Calculated properties

Q: What does r2SCAN give for ZrVO₄ (P2/c)?
A: The net spin moment is 0.00 μ_B/atom.

Task: estimate the r2SCAN result for Ni2VGa (I4/mmm) (remark: the magnetic order is undecided).
Answer: net spin moment 0.00 μ_B/atom

Q: What does r2SCAN give for FeNi₈ (I4/mmm)?
A: The net spin moment is 0.96 μ_B/atom.

Task: estimate the r2SCAN result for LaPrAl (P6₃/mmc) (remark: 4f moments left out).
Answer: net spin moment 0.00 μ_B/atom

Task: estimate the r2SCAN result for TiV5C3 (C2/m).
Answer: net spin moment 0.00 μ_B/atom

Q: What does PBEsol give for La4Ir (I41/amd)?
A: The net spin moment is 0.00 μ_B/atom.

Task: estimate the r²SCAN+rVV10 result for PbMg₈Zn₃Te₁₂ (P1).
Answer: net spin moment 0.00 μ_B/atom

Task: estimate the r²SCAN+rVV10 result for Ca2Cu2HfS5 (C2/m).
Answer: net spin moment 0.00 μ_B/atom

Task: estimate the r2SCAN result for Y2BiO2 (I4/mmm).
Answer: net spin moment 0.00 μ_B/atom

Q: What does r2SCAN give for SrCoAl₄ (Cmcm)?
A: The net spin moment is 0.00 μ_B/atom.

Q: What does r²SCAN+rVV10 give for hafnium tetrachloride (HfCl₄) (P2/c)?
A: The net spin moment is 0.00 μ_B/atom.

Q: What does r2SCAN give for SrPtSi₃ (I4mm)?
A: The net spin moment is 0.00 μ_B/atom.

Q: What does r2SCAN give for Ti3SbN (Cmcm)?
A: The net spin moment is 0.00 μ_B/atom.

Q: What does r2SCAN give for Tm₂Hg (Pnma) (remark: 4f moments left out)?
A: The net spin moment is 0.00 μ_B/atom.

Q: What does r²SCAN+rVV10 give for bismuth copper oxyselenide (BiCuOSe) (P4/nmm)?
A: The net spin moment is 0.00 μ_B/atom.

Task: estimate the r2SCAN result for ZrAuZn₂ (Cmcm).
Answer: net spin moment 0.00 μ_B/atom

Q: What does r²SCAN+rVV10 give for rock-salt gadolinium antimonide?
A: The net spin moment is 0.00 μ_B/atom.

Q: What does r²SCANh give for Cu₈SnGe₇O₈N₈ (Cm)?
A: The net spin moment is 0.00 μ_B/atom.

Q: What does HSE06+D3 give for Bi₂TeS₂ (R3m)?
A: The net spin moment is 0.00 μ_B/atom.

Q: What does r2SCAN give for Sr₅ZnNb₃₆O₉₆ (Pm)?
A: The net spin moment is 0.00 μ_B/atom.

Task: estimate the HSEsol result for Zn₁₅SnSi₁₆As₁₆P₁₆ (C2).
Answer: net spin moment 0.00 μ_B/atom

Task: estimate the r²SCAN+rVV10 result for Al₂GeS (I4̄2d).
Answer: net spin moment 0.00 μ_B/atom

Task: estimate the r²SCAN+rVV10 result for ZnBe3Te4 (I-42m).
Answer: net spin moment 0.00 μ_B/atom

Q: What does r2SCAN give for sodium lanthanum titanate (NaLaTi₂O₆) (R3)?
A: The net spin moment is 0.00 μ_B/atom.

Q: What does r²SCAN+rVV10 give for PbCu₂HgTeSe₃ (Cm)?
A: The net spin moment is 0.00 μ_B/atom.

Task: estimate the r²SCANh result for silver metasilicate (Ag₂SiO₃) (P2₁2₁2₁).
Answer: net spin moment 0.00 μ_B/atom

Task: estimate the r2SCAN result for Zr3CoGa3 (C2/m).
Answer: net spin moment 0.00 μ_B/atom

Task: estimate the r²SCANh result for RhGa₁₅Ge₄Sb₈Te₄ (Cm).
Answer: net spin moment 0.02 μ_B/atom

Task: estimate the r2SCAN result for BeSnAsP (Cc).
Answer: net spin moment 0.00 μ_B/atom

Task: estimate the r²SCAN+rVV10 result for Bi4InSe5S2 (C2/m).
Answer: net spin moment 0.00 μ_B/atom

Task: estimate the HSE06 result for La₃PaO₇ (Cmcm).
Answer: net spin moment 0.00 μ_B/atom

Q: What does optB86b-vdW give for yttrium oxyselenide (Y₂O₂Se) (P3̄m1)?
A: The net spin moment is 0.00 μ_B/atom.